When Mg3Ir2Ga9 [Immm] is calculated with r2SCAN meta-GGA, the average Mg Bader charge is 1.61 e, the average Ir Bader charge is -1.45 e and the average Ga Bader charge is -0.21 e.
We ran r2SCAN meta-GGA on La2AgIn [Pmm2, #25] and found that its free-carrier plasma frequency is 2.72 eV, its RMS Fermi velocity is 2.75 ×10⁵ m/s, its product of resistivity and mean free path is 20.5 ×10⁻¹⁶ Ω m², its minimum unscreened plasma frequency is 2.02 eV, its maximum Drude plasma frequency is 3.43 eV and its ρλ product along the best axis is 14.0 ×10⁻¹⁶ Ω m².